First-principles data

r2SCAN+rVV10 run on Si(111), with one H on each top Si atom, etch step (*Si)GeHCl2 + H2O(g) → *SiH + GeHCl2(OH)(g) (H2O breaking the last Ge-Si back bond), 1.15 nm² cell finished: Ge-O distance at the transition state (a bond that the reaction forms) = 1.93 Å, Si-H distance at the transition state (a bond that the reaction forms) = 2.02 Å, O-H distance at the transition state (a bond that the reaction breaks) = 1.08 Å, Ge-Si distance at the transition state (a bond that the reaction breaks) = 3.20 Å, lower bound on the transition state's imaginary frequency = 355 cm-1
r2SCAN+rVV10 run on dried amorphous SiO2, with strained, exposed Si and 1.4 free OH per nm², reaction GeH4 → GeH3* + H* (opening one of the surface's Si-O bonds), 1.45 nm² cell (remark: one patch of a glass that a learned potential made; the slab has a lower form) finished: Ge-O distance at the transition state (a bond that the reaction forms) = 2.18 Å, H-Si distance at the transition state (a bond that the reaction forms) = 1.57 Å, Ge-H distance at the transition state (a bond that the reaction breaks) = 1.83 Å, O-Si distance at the transition state (a bond that the reaction breaks) = 1.88 Å, lower bound on the transition state's imaginary frequency = 203 cm-1, zero-point correction to the transition-state energy (relative to the separated reactants) = 0.07 eV
r2SCAN+rVV10 run on Si0.5Ge0.5(100)-(2×1), with one H on each dimer atom, etch step (*Si)Ge(OH)3 + H2O(g) → *SiH + Ge(OH)4(g) (H2O breaking the last Ge-Si back bond; once the site has reacted with 2 H2O), at the Ge that starts bonded to O at 1.78, O at 1.79, O at 1.80 and Si at 2.39 Å, whose 2.39 Å bond breaks, 1.22 nm² cell (remark: one random arrangement of the alloy; the saddle covers only part of the step) finished: Ge-O distance at the transition state (a bond that the reaction forms) = 1.95 Å, Si-H distance at the transition state (a bond that the reaction forms) = 2.50 Å, O-H distance at the transition state (a bond that the reaction breaks) = 0.99 Å, Ge-Si distance at the transition state (a bond that the reaction breaks) = 3.63 Å